With BEEF-vdW on rev-vdW-DF2 geometries, we obtain for an ordered monolayer of the alkyne C6H10 (R-C≡CH → RCC* + ½ H2, R = butyl) on bare Cu(111) (5.21 molecules per nm², 2 per cell) (remark: not checked against measurements) an average reaction energy per adsorbate (uncoated surface and gas as reference, negative = favourable) of -0.45 eV and a bare-substrate work function of 4.99 eV.